Computed values

Ga-atom interstitial in amorphous SiCN:H film material with hydrogen concentration of 39 at.%, EF = (E_VBM + E_CBM)/2 by DD-PBE0 on r²SCAN geometries (remark: not checked against measurements; the glass is a bond-switching model) → most stable charge state 1 e